DFT results

We ran r2SCAN on HfPd4Pt4 (I4/mmm) and found that its absorptive part of the interband relative permittivity at 0.5 eV is 86, its absorptive part of the interband relative permittivity at 0.75 eV is 52, its absorptive part of the interband relative permittivity at 1 eV is 37, its absorptive part of the interband relative permittivity at 1.25 eV is 35, its absorptive part of the interband relative permittivity at 1.5 eV is 28 and its absorptive part of the interband relative permittivity at 2 eV is 22.

When Nb2Ga intermetallic (I4/mcm) is calculated with r2SCAN, the absorptive part of the interband relative permittivity at 0.5 eV is 49, the absorptive part of the interband relative permittivity at 0.75 eV is 45, the absorptive part of the interband relative permittivity at 1 eV is 34, the absorptive part of the interband relative permittivity at 1.25 eV is 34, the absorptive part of the interband relative permittivity at 1.5 eV is 31 and the absorptive part of the interband relative permittivity at 2 eV is 24.

We ran r2SCAN on Th6Mg23 (Fm-3m) and found that its absorptive part of the interband relative permittivity at 0.5 eV is 79, its absorptive part of the interband relative permittivity at 0.75 eV is 83, its absorptive part of the interband relative permittivity at 1 eV is 62, its absorptive part of the interband relative permittivity at 1.25 eV is 53, its absorptive part of the interband relative permittivity at 1.5 eV is 49 and its absorptive part of the interband relative permittivity at 2 eV is 20.

When HfPtCuGa intermetallic (F-43m) is calculated with r2SCAN, the absorptive part of the interband relative permittivity at 3 eV is 12 and the absorptive part of the interband relative permittivity at 5 eV is 13.

When lanthanum beryllium hydride (LaBeH5) (Imm2) is calculated with r2SCAN, the absorptive part of the interband relative permittivity at 3 eV is 2.7 and the absorptive part of the interband relative permittivity at 5 eV is 7.3.

We ran r2SCAN on samarium ruthenium germanide (Sm3Ru2Ge4) (C2/m) and found that its absorptive part of the interband relative permittivity at 3 eV is 13 and its absorptive part of the interband relative permittivity at 5 eV is 9.8.

When Pt2AlSi (P21/m) is calculated with r2SCAN, the absorptive part of the interband relative permittivity at 3 eV is 9.7 and the absorptive part of the interband relative permittivity at 5 eV is 8.5.

We ran r2SCAN on BaRuIn3 (Pm-3m) and found that its absorptive part of the interband relative permittivity at 0.5 eV is 6.3, its absorptive part of the interband relative permittivity at 0.75 eV is 6.8, its absorptive part of the interband relative permittivity at 1 eV is 8.0, its absorptive part of the interband relative permittivity at 1.25 eV is 12, its absorptive part of the interband relative permittivity at 1.5 eV is 12 and its absorptive part of the interband relative permittivity at 2 eV is 19.

When BaCuSn2 intermetallic (Cmmm) is calculated with r2SCAN, the absorptive part of the interband relative permittivity at 3 eV is 12 and the absorptive part of the interband relative permittivity at 5 eV is 6.4.

When scandium magnesium hafnium nitride (Sc2MgHfN) (P4/mmm) is calculated with r2SCAN, the absorptive part of the interband relative permittivity at 3 eV is 9.9 and the absorptive part of the interband relative permittivity at 5 eV is 6.4.

We ran r2SCAN on Ti5Mo intermetallic (P-1) and found that its absorptive part of the interband relative permittivity at 3 eV is 20 and its absorptive part of the interband relative permittivity at 5 eV is 8.0.

We ran r2SCAN on Cu5Ag4 intermetallic (I4/mmm) and found that its absorptive part of the interband relative permittivity at 0.5 eV is 13, its absorptive part of the interband relative permittivity at 0.75 eV is 5.8, its absorptive part of the interband relative permittivity at 1 eV is 5.8, its absorptive part of the interband relative permittivity at 1.25 eV is 4.8, its absorptive part of the interband relative permittivity at 1.5 eV is 2.8 and its absorptive part of the interband relative permittivity at 2 eV is 4.7.

When PdPt2Ag intermetallic (P4/mmm) is calculated with r2SCAN, the absorptive part of the interband relative permittivity at 3 eV is 10 and the absorptive part of the interband relative permittivity at 5 eV is 4.5.

We ran r2SCAN on SrPtIn4 intermetallic (Cmcm) and found that its absorptive part of the interband relative permittivity at 0.5 eV is 86, its absorptive part of the interband relative permittivity at 0.75 eV is 49, its absorptive part of the interband relative permittivity at 1 eV is 34, its absorptive part of the interband relative permittivity at 1.25 eV is 34, its absorptive part of the interband relative permittivity at 1.5 eV is 30 and its absorptive part of the interband relative permittivity at 2 eV is 20.

We ran r2SCAN on Y2Co2Ga (Immm) and found that its absorptive part of the interband relative permittivity at 3 eV is 13 and its absorptive part of the interband relative permittivity at 5 eV is 6.9.

When ordered NiGe0.75Si0.25 (P21/m) is calculated with r2SCAN, the absorptive part of the interband relative permittivity at 0.5 eV is 29, the absorptive part of the interband relative permittivity at 0.75 eV is 22, the absorptive part of the interband relative permittivity at 1 eV is 16, the absorptive part of the interband relative permittivity at 1.25 eV is 19, the absorptive part of the interband relative permittivity at 1.5 eV is 21 and the absorptive part of the interband relative permittivity at 2 eV is 24.

When AgIn3IrPtY3 (P-6) is calculated with r2SCAN, the absorptive part of the interband relative permittivity at 0.5 eV is 40, the absorptive part of the interband relative permittivity at 0.75 eV is 27, the absorptive part of the interband relative permittivity at 1 eV is 21, the absorptive part of the interband relative permittivity at 1.25 eV is 26, the absorptive part of the interband relative permittivity at 1.5 eV is 29 and the absorptive part of the interband relative permittivity at 2 eV is 20.

We ran r2SCAN on Ca3Pd4As4 (Pmmm) and found that its absorptive part of the interband relative permittivity at 3 eV is 8.7 and its absorptive part of the interband relative permittivity at 5 eV is 6.0.

When CaYCu2 intermetallic (Fm-3m) is calculated with r2SCAN, the absorptive part of the interband relative permittivity at 0.5 eV is 55, the absorptive part of the interband relative permittivity at 0.75 eV is 23, the absorptive part of the interband relative permittivity at 1 eV is 10, the absorptive part of the interband relative permittivity at 1.25 eV is 5.3, the absorptive part of the interband relative permittivity at 1.5 eV is 4.0 and the absorptive part of the interband relative permittivity at 2 eV is 6.3.

We ran r2SCAN on ScTi5Ir6 (Immm) and found that its absorptive part of the interband relative permittivity at 0.5 eV is 20, its absorptive part of the interband relative permittivity at 0.75 eV is 20, its absorptive part of the interband relative permittivity at 1 eV is 23, its absorptive part of the interband relative permittivity at 1.25 eV is 25, its absorptive part of the interband relative permittivity at 1.5 eV is 25 and its absorptive part of the interband relative permittivity at 2 eV is 32.

When CaZn2Al6 intermetallic (P4/mmm) is calculated with r2SCAN, the absorptive part of the interband relative permittivity at 0.5 eV is 80, the absorptive part of the interband relative permittivity at 0.75 eV is 52, the absorptive part of the interband relative permittivity at 1 eV is 35, the absorptive part of the interband relative permittivity at 1.25 eV is 43, the absorptive part of the interband relative permittivity at 1.5 eV is 45 and the absorptive part of the interband relative permittivity at 2 eV is 37.

When LaCu2As2O4Te2 (C2/m) is calculated with r2SCAN, the absorptive part of the interband relative permittivity at 0.5 eV is 8.4, the absorptive part of the interband relative permittivity at 0.75 eV is 6.8, the absorptive part of the interband relative permittivity at 1 eV is 1.4, the absorptive part of the interband relative permittivity at 1.25 eV is 0.76, the absorptive part of the interband relative permittivity at 1.5 eV is 1.3 and the absorptive part of the interband relative permittivity at 2 eV is 13.

When Ag5AuTe4 (C2/m) is calculated with r²SCAN+rVV10, the absorptive part of the interband relative permittivity at 3 eV is 11 and the absorptive part of the interband relative permittivity at 5 eV is 7.7.

When molybdenum aluminum silicide (Mo12Al3Si) (Pmmm) is calculated with r2SCAN, the absorptive part of the interband relative permittivity at 3 eV is 24 and the absorptive part of the interband relative permittivity at 5 eV is 14.